[r2SCAN-D4//ωB97X-D3(BJ)] RuF₃ + Cl⁺ + 2e⁻ channel in the electron ionization of gas-phase RuF₃Cl (remark: not checked against measurements; a ground state's spin is unsure): thermochemical onset at 0 K = 15.95 eV
[rev-vdW-DF2//r2SCAN+rVV10] β-Si3N4(0001) with 6.0 OH and 6.0 NH per nm², reaction O-H* + RuO4 → O-RuO3(OH)*, 1.50 nm² cell (remark: r2SCAN+rVV10 missed its lab check on barriers; the slab has a lower form): energy barrier with respect to the adsorbed state = 1.18 eV, E_TS − E(separated reactants) = 0.85 eV
[LAK on r2SCAN geometries] amorphous In-Ga-Zn-O (In:Ga:Zn = 5:1:3), O atom (bonded to 2 In and 2 Zn; 2.69 Å from the defect) at an O vacancy holding two H (charge +2; as one H on metal and a hydroxyl; the missing O was bonded to 2 In and 1 Zn; nearest metals In at 2.0 Å, In at 2.1 Å, Zn at 2.3 Å, In at 3.2 Å and Zn at 3.3 Å) (remark: such values missed their lab check; a learned potential made the glass): C_Q (e²qQ/h) of ¹⁷O = 3.29 MHz
[HSE06] ordered InAs₀.₂₅P₀.₇₅ (P-43m, no. 215), W at an interstitial site, an ordered alloy (remark: a lower state may be missing; a charge may not be stable; a further charge may be stable; this method missed its lab check): maximum stable charge state, q_max = 4 e
[RPBE-D3//r2SCAN+rVV10] HF on a-HfO₂ with 6.7 F per nm², coverage 0.84 per nm², intact (remark: not checked against measurements; one small patch, and a learned potential made the glass; the surface is metastable, as it has a lower form; at best metastable, as a reacted form is lower in r2SCAN+rVV10; a bond of the surface opens): adsorption energy (negative if bound) = -0.84 eV
[PBEsol + Landauer transport] bcc Mo Σ9 (114)[1-10] symmetrical tilt grain boundary containing W, substituting for Mo, 1.19 solute atoms per nm² (remark: the same calculation in r2SCAN missed its lab check on pure metals' clean boundaries; the solute hardly binds there; the solute's site lies off the boundary plane; may not be converged): solute contribution to the specific grain boundary resistance = 0.003 fΩ m², RA product = 0.842 fΩ m², ⟨R⟩, average electron reflection probability = 51.7 %, Landauer conductance per unit area = 0.6136 ×10¹⁵ S/m²
[a collision-limit estimate on PBE0-D3(BJ) with Lindemann falloff] gas-phase reaction Ru(cymene)(chd) → Ru(cymene) + chd, chd: 1,3-cyclohexadiene, cymene: p-cymene (remark: not checked against measurements; the products need a change of spin): decadic logarithm of the maximum rate coefficient in s⁻¹ at 300 °C in 100 Pa of N₂ = -10.7
[HSE06] hydrogen interstitial (H_i) in the vicinity of the interface between HfO₂/SiO₂ and Si₀.₅Ge₀.₅(001) coherently strained to silicon, 6.7 Å into the Si0.5Ge0.5 from interface 1, the upper (001) face of Si0.5Ge0.5 against SiO2, bonded to 1 Ge + 1 Si at charge +1, bonded to 1 Si at charge -1 (remark: one site in one model): total spin moment in charge state -1 = 0.00 μ_B, d(H–Si), shortest bond of the H atom, q = -1 = 1.626 Å, IAO charge on the hydrogen atom (q = -1) = -0.22 e
[transition-state theory on rev-vdW-DF2//r2SCAN+rVV10] Ru(0001) (clean surface), reaction [C6H13S]* + HfCp(NMe2)3 → NMe2* + [C6H13S]Hf(C5H5)(NMe2)2 (HfCp(NMe2)3 = (cyclopentadienyl)tris(dimethylamido)hafnium) at a full inhibitor layer of hexanethiol (bound by HexSH → C6H13S* + ½ H2; 5.7 per nm²), 1.57 nm² cell, gas at 10 Pa (remark: not checked against measurements; from a constrained structure, not a true saddle; the final products' energy is unknown; with estimated vibrations): log10 of the net turnover frequency in s⁻¹ at 150 °C, neglecting competing reactions = -119.6, log10 of the net turnover frequency in s⁻¹ at 250 °C, neglecting competing reactions = -98.1, log10 of the net turnover frequency in s⁻¹ at 350 °C, neglecting competing reactions = -83.4
[LAK on r2SCAN geometries] amorphous InGaZnO₄ (a-InGaZnO₄), O atom (bonded to 1 Ga and 3 Zn; to 1 Ga and 2 Zn without the defect; 2.62 Å from the defect) at an O vacancy holding one H (charge -1; as H on metal; the missing O was bonded to 2 Ga and 1 Zn; nearest metals In at 2.0 Å, In at 2.1 Å, In at 2.4 Å, Ga at 2.8 Å and Ga at 3.5 Å) (remark: such values missed their lab check; a learned potential made the glass; it may ionize in a larger cell; metals trap two of the electrons, and in HSE06 such forms are almost never as stable as charge +1; the sign means little, as η is near 1): C_Q (e²qQ/h) of ¹⁷O = -2.42 MHz
[r2SCAN+rVV10//rev-vdW-DF2] the reaction cyclo[CH(O)CHCHCHCH]* + O* → cyclo[CCH(O)CHCHCH]* + OH* on Rh(211) (remark: the same calculation in rev-vdW-DF2 missed its lab check; the slab's lower magnetic state isn't used): ΔE‡ from the separately adsorbed reactants = 1.39 eV
[HSE06 ΔSCF on r2SCAN+rVV10 geometries] low-cristobalite SiO₂ (101) facet terminated by single silanols at 4.9/nm², surface O atom (bonded to H and Si, and to La of the adsorbate; level with the adsorbate-free surface's top heavy atom) beside the adsorbed product of the step La-O-H* + Hf(NMe2)4 → La-O-Hf(NMe2)3* + HNMe2 (earlier: LaCp3 binds at O-H and loses Cp as CpH, then H2O replaces the grafted group's Cp with OH, releasing CpH (twice)), coverage 0.61 per nm² (remark: its lab check passed, but had no case like this; the product may have lower forms): E_B(O 1s) (adsorbate-free surface E_vac = 0, calibrated to one experimental line) = 539.03 eV, O 1s core-level shift with respect to the substrate line = 1.08 eV
[harmonic transition-state theory on RPBE//rev-vdW-DF2] elementary step Pt(CH₂CHCH)* → Pt* + CH₂CHCH* on the Si termination of PtSi(011) (cell with b < a < c): log10 of the rate constant of the forward reaction in s⁻¹ at 200 °C = 11.4, log10 of the rate constant of the forward reaction in s⁻¹ at 300 °C = 11.7, log10 of the rate constant of the forward reaction in s⁻¹ at 400 °C = 11.9, lg(k_rev/s⁻¹) at 300 °C, site-normalised, unit coverages = 10.5
[r2SCAN (VASP)] aluminum (Fm-3m, no. 225), silver replacing aluminum at the intrinsic stacking fault on the (111) plane (remark: this method missed its lab check): change in fault energy per 1% of sites, estimated for a dilute random solid solution = 2.5 mJ/m²
[RPBE ΔSCF on r2SCAN+rVV10 geometries] TaN(100) (cubic, clean, distorted), O atom (bonded to H and O; donating an H bond to N) of intact adsorbed H2O2, coverage 0.65 per nm² (remark: its lab check passed, but had no case like this; the thin slab distorts; the surface is metastable, as it has a lower form; the slab is probably too thin, so it may be 0.4 eV off; at best metastable, as a reacted form is lower): O 1s XPS peak position on a Fermi-referenced binding-energy scale calibrated with one measured line = 531.82 eV
[harmonic transition-state theory on rev-vdW-DF2] reaction Ru(EtCp)2* → Ru(cyclo[C(CHCH3)CHCHCHCH])(EtCp)* + H* on Al-terminated RuAl(100) (remark: this method missed its lab check on barriers; a bond is so stretched that an adsorbate may be little more than its pieces): lg(k_rev/s⁻¹) at 300 °C, site-normalised, unit coverages = -6.4
[r2SCAN] zinc-blende GaAs (F-43m), H on As's site, charge -2, H relaxed off the site, like an interstitial beside a vacancy (remark: rough, as an atom is too loosely held to be harmonic): longitudinal spring constant between hydrogen and its nearest gallium atom among the neighbors of its relaxed and initial positions = 7.5 eV/Å², longitudinal force constant between H and the 2nd nearest of the Ga atoms neighboring it or its starting site = 1.6 eV/Å², H–Ga bond-stretching force constant (3rd to 4th closest Ga atoms among the neighbours of H and of its original site) = 0.2 eV/Å², H–As stretching force constant for the 2 nearest As atoms among the neighbors of H and of its initial site = 0.8 eV/Å²
[harmonic transition-state theory on rev-vdW-DF2] decomposition of adsorbed SiHN(C(CH₃)(NCH(CH₃)₂))(CH(CH₃)₂) to adsorbed SiN(C(CH₃)(NCH(CH₃)₂))(CH(CH₃)₂) and an adsorbed hydrogen atom on the Co/Si-terminated (100) surface of CoSi (remark: this method missed its lab check on barriers): log10 of the rate constant of the forward reaction in s⁻¹ at 200 °C = 8.9, log10 of the rate constant of the forward reaction in s⁻¹ at 300 °C = 9.7, log10 of the rate constant of the forward reaction in s⁻¹ at 400 °C = 10.2, lg(k_rev/s⁻¹) at 300 °C, site-normalised, unit coverages = 11.0
[HSE06 on r2SCAN geometries] Cu atom dissolved interstitially in amorphous Zn₂SiO₄, charge +2, Fermi level at mid-gap, mean over cells' lowest sites (remark: not checked against measurements; a learned potential made the glass): solution energy (atomic Cu reference) = -3.08 eV
[r2SCAN] fcc iridium (Fm-3m, no. 225), Nᵢ diffusion, path: the lowest for long-range travel (remark: the same calculation in PBEsol missed its lab check): minimum eigenvalue of ΔP_ij = P_ij(saddle) − ⟨P_ij(ground state)⟩, averaged over orientations, P being the elastic dipole tensor (positive for expansion) = -7.8 eV, middle eigenvalue of ΔP = P_saddle − ⟨P_ground state⟩, with ⟨ ⟩ the average over orientations (positive for lattice expansion) = 5.7 eV, highest principal value of the activation elastic dipole tensor (saddle point minus orientation-averaged ground state, positive for expansion) = 5.7 eV
[r2SCAN+rVV10] Ir_3 cluster on Ge(100)-(2×1) with H on both dimer atoms, one apiece, lowest form found, including any reaction with the surface (remark: this method missed its lab check; it reacts with the surface, and a lower structure may well be missing): per-atom dissociation energy of the supported cluster into isolated adatoms = 0.97 eV, E_form per atom (vs. bulk metal) = 1.47 eV, average binding energy per atom of the supported cluster, free-atom reference (positive = bound) = 6.11 eV
[rev-vdW-DF2 on r2SCAN+rVV10 geometries] Si₄₀C₄₄H₆₀ model of a-SiC:H at 42 at% H, one H2 molecule, at one cell's lowest site, centred 2.74 Å from the nearest atom of the undisturbed glass, closest contact H to H 2.60 Å (remark: not checked against measurements; the glass is a bond-switching model): E(host + dissolved gas) − E(host) − E(free gas) = -0.17 eV
[scalar-relativistic r2SCAN] V–Se pair (neutral atoms, isolated), lowest electronic state found: highest occupied orbital eigenvalue ε_H at 1.2 Å = -3.54 eV, highest occupied orbital eigenvalue ε_H at 1.3 Å = -3.55 eV, highest occupied orbital eigenvalue ε_H at 1.4 Å = -3.88 eV, highest occupied orbital eigenvalue ε_H at 1.5 Å = -3.74 eV, highest occupied orbital eigenvalue ε_H at 1.6 Å = -3.77 eV, highest occupied orbital eigenvalue ε_H at 1.8 Å = -4.05 eV
[PBE0-D3(BJ)/SMD//B3LYP-D4 with no outer waters] reaction [Sn(H₂O)₅]²⁺ + C₃H₄N₂ ⇌ [Sn(C₃H₄N₂)(H₂O)₃]²⁺ + 2 H₂O in aqueous solution, ligand, in any protonation state: pyrazole (remark: the same calculation in ωB97M-V/SMD missed its lab check; the method's mean absolute error on like measurements is 8.8 log units): log₁₀ K_bind (25 °C) = 2.5
[r2SCAN] hydrogen interstitial (H_i) in amorphous In-Ga oxide with In:Ga = 2:1, 180-atom sample no. 2 (remark: a learned potential made the glass; the activation energy is too high, to judge by measurements): macroscopic migration barrier, highest saddle on the easiest long-range path minus deepest-site energy, q = +1 = 1.26 eV
[transition-state theory with Eckart tunneling on PBE0-D3(BJ)//ωB97X-D3(BJ)] gas-phase protolysis NiCp2 + HI → NiCpI + CpH (remark: the same calculation in ωB97M-V missed its lab check on rates): log10 k at 100 °C (high-pressure limit, k in cm³ molecule⁻¹ s⁻¹) = -20.4, log10 k at 200 °C (high-pressure limit, k in cm³ molecule⁻¹ s⁻¹) = -18.7, log10 k at 300 °C (high-pressure limit, k in cm³ molecule⁻¹ s⁻¹) = -17.7, log10 k at 400 °C (high-pressure limit, k in cm³ molecule⁻¹ s⁻¹) = -16.9
[r2SCAN-D4//ωB97X-D3(BJ)] gas-phase ligand exchange Rh(C2H4)2Cp + AlCl3 → Rh(C2H4)2Cl + AlCpCl2 (remark: not checked against measurements; a lower saddle may exist): enthalpy of the singlet transition state for step 1 of 2 relative to the separated reactants at 298 K = -10.3 kJ/mol
[r2SCAN + T-matrix and Boltzmann transport] diamond cubic Si (Fd-3m), Hf on Si's site, neutral, Hf relaxed off the site, 1e20 defects/cm³ (remark: this method missed its lab check): phononic thermal conductivity k_ph at 200 K = 52.8 W m⁻¹ K⁻¹, phononic thermal conductivity k_ph at 400 K = 35.3 W m⁻¹ K⁻¹, phononic thermal conductivity k_ph at 600 K = 27.6 W m⁻¹ K⁻¹
[r2SCAN+rVV10 on rev-vdW-DF2 geometries] individual Ir atom on a free-standing 1H-TaS₂ membrane with a single-atom Ta vacancy (remark: not checked against measurements; a trap on the path costs more to leave; leaving the opening costs more; noisy, as this method makes the sheet falsely magnetic): through-sheet diffusion barrier from where the atom lands = 0.02 eV
[PBEsol on r2SCAN+rVV10 geometries] substrate-free alpha-Al₂O₃ film (R-3c corundum) with (0001) orientation and 8 layers of cations, indexed on a 4.8 × 4.8 × 13.0 Å cell, with 2 H2O taken up on each face per 20 Å² cell (remark: not checked against measurements; some molecules are loosely bound and turn easily; sensitive to the arrangement of H): magnitude of the vacuum potential step across the slab = 0.00 eV
[a collision-limit estimate on PBE0-D3(BJ)] the gas-phase reaction MgEtCl → MgCl + Et (remark: not checked against measurements): upper bound on log10(k∞/s⁻¹) at 200 °C = -6.0, upper bound on log10(k∞/s⁻¹) at 300 °C = -1.8, upper bound on log10(k∞/s⁻¹) at 400 °C = 1.2
[r2SCAN on HSE06 geometries] wurtzite zinc oxide, defect pair of O-site N and O-site N, charge +1, spin 1/2, about C1 symmetry, nucleus: Zn with 3 O at 1.92 to 1.93 Å and 1 N at 2.16 Å, 2.16 Å from the atom with the most spin (remark: this charge is never the stable one; the isotropic part lacks core polarization): isotropic hyperfine coupling constant of ⁶⁷Zn = 13.8 MHz, axial hyperfine parameter b(⁶⁷Zn) (where A∥ = a + 2b) = 1.97 MHz